freestanding (001)-oriented monoclinic ZrO2 (P21/c) thin film with a thickness of 6 cation layers, 2×1 cell, bare, 1 Sr_Zr + 1 V_O per 54 Å² cell, dopants in the second cation layer by r2SCAN on r2SCAN+rVV10 geometries (remark: not checked against measurements) → doping reaction energy (reactant: rock-salt SrO, by-product: monoclinic ZrO2) 0.294 eV per Sr, ΔE_vac(doped) − ΔE_vac(undoped) with ΔE_vac taken as dopant-side face minus far face -1.02 eV
free-standing rs-MgO(100) (bulk space group Fm-3m, thickness of 7 cation layers), 3×3 lateral cell (79 Å²), no adsorbates, 1 substitutional Sr at Mg sites, dopants in the subsurface cation layer by LDA on r2SCAN+rVV10 geometries (remark: not checked against measurements) → solution energy (taking up rock-salt SrO and giving off rock-salt MgO) 2.325 eV per Sr, ΔE_vac(doped) − ΔE_vac(undoped) with ΔE_vac taken as dopant-side face minus far face 0.04 eV